First-principles data

## A-lanthanum oxide, hydrogen interstitial complexed with a nitrogen substitutional on oxygen (H_{i}–N_{O}), charge -1, spin 1/2, on the O site with 6 La at a mean 2.73 Å, about C3v symmetry
DD-PBE0 on HSE06 geometries results
remark: this charge is never the stable one
total net spin on hydrogen atoms: 0.19 electrons
total net spin on lanthanum atoms: 0.41 electrons
total net spin on nitrogen atoms: 0.05 electrons
total net spin on oxygen atoms: 0.35 electrons

## cubic yttrium oxide, hydrogen interstitial complexed with a hafnium substitutional on yttrium (H_{i}–Hf_{Y}), charge +1, spin 1/2, on the Y site with 6 O at a mean 2.28 Å, about C1 symmetry
DD-PBE0 on HSE06 geometries results
remark: this charge is never the stable one
total net spin on hydrogen atoms: 0.63 electrons
total net spin on hafnium atoms: 0.00 electrons
total net spin on oxygen atoms: 0.37 electrons
total net spin on yttrium atoms: 0.00 electrons

## baddeleyite (zirconia), hydrogen interstitial complexed with a niobium substitutional on zirconium (H_{i}–Nb_{Zr}), charge +1, spin 1/2, about C1 symmetry
r²SCAN on HSE06 geometries results
total net spin on hydrogen atoms: 0.02 electrons
total net spin on niobium atoms: 0.73 electrons
total net spin on oxygen atoms: 0.19 electrons
total net spin on zirconium atoms: 0.06 electrons

## magnesium oxide, hydrogen interstitial complexed with a nitrogen substitutional on oxygen (H_{i}–N_{O}), charge +1, spin 1/2, about Cs symmetry
r²SCAN on HSE06 geometries results
total net spin on hydrogen atoms: 0.04 electrons
total net spin on magnesium atoms: 0.01 electrons
total net spin on nitrogen atoms: 0.62 electrons
total net spin on oxygen atoms: 0.33 electrons